Calculated properties

We ran r2SCAN+rVV10//rev-vdW-DF2 on SiI3 adsorbed on Si-terminated TaSi2(10-12) (remark: the same calculation in rev-vdW-DF2 missed its lab check; some starts fell apart, so it may be short-lived) and found that its formation energy (against HI(g), SiH4(g) and H2(g)) is -3.53 eV.
We ran optB88-vdW//rev-vdW-DF2 on adsorbed SiH on Mo(110) with preadsorbed O at 10.7 atoms/nm² (supercell area of 1.12 nm²) (remark: the same calculation in rev-vdW-DF2 missed its lab check on clean surfaces; the layer has a lower arrangement that the search missed) and found that its formation energy (against SiH4(g) and H2(g)) is -0.88 eV and its change in adsorption energy from the clean surface (positive if weaker) is 0.51 eV.
We ran r2SCAN+rVV10//rev-vdW-DF2 on OSiO(ads) on NiSi(111) with Ni/Si termination (remark: the same calculation in rev-vdW-DF2 missed its lab check) and found that its formation energy (against H2O(g), SiH4(g) and H2(g)) is -2.99 eV.
We ran RPBE//rev-vdW-DF2 on CH₂CHCH₂ on the silicon-terminated IrSi(011) surface, Miller index referred to axes b < a < c (remark: the same calculation in rev-vdW-DF2 missed its lab check) and found that its formation energy (against CH4(g) and H2(g)) is 2.93 eV.
We ran HSE06 hybrid DFT on a Ga vacancy near the interface of Al2O3 on GaN(0001) (4.2 Å into the GaN from interface 2, the N face, (000-1), of GaN against Al2O3, at a site bonded to 4 N, Fermi level at the VBM of GaN, against α-Ga) (remark: one site in one model; a broken-symmetry spin state; a hybrid's energy for a metal is a doubtful reference; not checked against measurements) and found that its formation energy (charge +1) is 7.12 eV.
When SiOC(CH₃)(CHC(CH₃)(O)) on Ir(211) is calculated with r2SCAN+rVV10//rev-vdW-DF2 (remark: the same calculation in rev-vdW-DF2 missed its lab check), the formation energy (against CH4(g), H2O(g), SiH4(g) and H2(g)) is 0.54 eV.
When CCHCHCCHCHCH₂CO/Rh(211) is calculated with optB88-vdW//rev-vdW-DF2 (remark: the same calculation in rev-vdW-DF2 missed its lab check), the formation energy (against CH4(g), H2O(g) and H2(g)) is 7.23 eV.
We ran HISS on interstitial F in amorphous In-Ga-Zn oxide (In:Ga:Zn = 3:2:1) (at a site where it rests at charge -1 as a fluoride ion, with F bonded to Ga at 2.04 Å, In at 2.21 Å, Fermi level at the conduction band minimum, against ½F2) (remark: a learned potential made the glass; not checked against measurements; one site in one model) and found that its formation energy (charge -1) is -3.62 eV.
When MoN(CO)₃ bound to the (001) face of β-Mo₂N terminated by both molybdenum and nitrogen is calculated with RPBE//rev-vdW-DF2 (remark: the same calculation in rev-vdW-DF2 missed its lab check), the formation energy (against Mo(s), CH4(g), H2O(g), NH3(g) and H2(g)) is 5.86 eV.
When F interstitial defect in amorphous InGaZnO₄ (fluoride site at q = -1, bond lengths F–Ga 1.90 Å and F–Zn 2.07 Å, EF at the CBM, referenced to ½F₂) is calculated with DD-PBE0 (remark: a learned potential made the glass; not checked against measurements; one site in one model), the formation energy (charge -1) is -3.41 eV.
When a peroxide defect formed by hole self-trapping (charge state +2) in a-Ga₂O₃ (within a few Å of an O site at the valence band maximum, originally coordinated to three Ga atoms at 1.84, 1.92 and 2.11 Å, Fermi level at the CBM, referenced to the defect-free film) is calculated with DD-PBE0 (remark: a learned potential made the glass; not checked against measurements, and a related check on crystals missed; one site in one model), the formation energy (charge +2) is 5.80 eV.
When cyclo[C(CH₂CH)CH(O)CHCHCHCH]* on Ru(10-11) is calculated with rev-vdW-DF2 (remark: this method missed its lab check), the formation energy (against CH4(g), H2O(g) and H2(g)) is 5.86 eV.
We ran DD-PBE0 on interstitial oxygen in amorphous indium gallium oxide (In:Ga = 1:5) (site that forms a peroxide in charge state 0, with O–Ga bond lengths of 1.93 and 2.01 Å for one O and 1.94 and 2.18 Å for the other, EF at the CBM, referenced to ½O₂) (remark: a learned potential made the glass; not checked against measurements, and a related check on crystals missed; one site in one model) and found that its formation energy (charge 0) is 1.00 eV and its formation energy (charge -2) is -2.82 eV.
When an O vacancy near the HfO₂/SiO₂/Si₀.₅Ge₀.₅(001) interface (Si₀.₅Ge₀.₅ strained to Si) (0.1 Å into the amorphous SiO2 from interface 1, the upper (001) face of Si0.5Ge0.5 against SiO2, at a site bonded to 2 Si, Fermi level at the VBM of Si0.5Ge0.5, against O2 molecules) is calculated with HSE06 hybrid DFT (remark: one site in one model; not checked against measurements), the formation energy (charge 0) is 4.46 eV and the formation energy (charge -1) is 7.20 eV.
We ran rev-vdW-DF2 on AlClI adsorbed on the Al-terminated θ-CuAl₂(001) surface (remark: this method missed its lab check) and found that its formation energy (against Al(s), HCl(g), HI(g) and H2(g)) is -3.18 eV.
When Al(CH₃)(ads) on CoAl(110) with Al/Co termination is calculated with optB88-vdW//rev-vdW-DF2 (remark: the same calculation in rev-vdW-DF2 missed its lab check), the formation energy (against Al(s), CH4(g) and H2(g)) is -1.01 eV.